First-principles data

compound & space group & method & result \\
\hline
Mg₅Pt₂AgIn₂ & P4/mbm, #127 & r2SCAN meta-GGA & Fermi-level density of states g(EF) in the presence of SOC 0.34 per eV per atom \\
NiPdS₂ & P-4m2, #115 & r2SCAN meta-GGA & interband contribution to ε2 at 0.5 eV 1.7; interband contribution to ε2 at 0.75 eV 1.5; interband contribution to ε2 at 1 eV 5.0; interband contribution to ε2 at 1.25 eV 11; interband contribution to ε2 at 1.5 eV 14; interband contribution to ε2 at 2 eV 18 \\